Calculated properties

Compound  Symmetry  Functional  Remark  Result
ScRuSi  Pnma  r²SCAN + Boltzmann transport  this method missed its lab check; the mean free path is too short for Boltzmann transport to be reliable  electron-phonon resistivity at 373 K along [100] 170 uOhm cm; ρ_b(373 K), phonon-limited 57.4 uOhm cm; electron-phonon resistivity at 373 K along [001] 89.2 uOhm cm; orientationally averaged phonon-limited resistivity at 373 K 86.9 uOhm cm
SrAg2Ge2  I4/mmm  PBEsol + Boltzmann transport  the same calculation in r2SCAN missed its lab check  electron-phonon resistivity at 373 K along [100] 19.4 uOhm cm; electron-phonon resistivity at 373 K along [001] 10.3 uOhm cm; orientationally averaged phonon-limited resistivity at 373 K 15.0 uOhm cm
Pd5ZnP  P4/mmm  RPBE + Boltzmann transport  the same calculation in r2SCAN missed its lab check  electron-phonon resistivity at 373 K along [100] 19.1 uOhm cm; electron-phonon resistivity at 373 K along [001] 16.1 uOhm cm; orientationally averaged phonon-limited resistivity at 373 K 18.0 uOhm cm
NiCuSb2  P-3m1  PBEsol + Boltzmann transport  the same calculation in r2SCAN missed its lab check  electron-phonon resistivity at 373 K along [100] 9.46 uOhm cm; electron-phonon resistivity at 373 K along [001] 15.9 uOhm cm; orientationally averaged phonon-limited resistivity at 373 K 10.9 uOhm cm